DFT results

The reaction B-O + H2O → B-OH + H-O of one molecule with one B-O bond in BPSG (Si₂₈B₆P₄O₇₅ model, Si:B:P = 14:3:2) (at one 1.35 Å bond picked as typical, with the attacked B bonded to 3 O, and the leaving O to 1 B and 1 Si at an angle of 142° to the bond, before the molecule comes) was studied in r²SCAN+rVV10 (remark: the glass is a bond-switching model), where its q_Bader(attacked B) equals 2.43 e and its Bader charge of the leaving oxygen equals -1.62 e.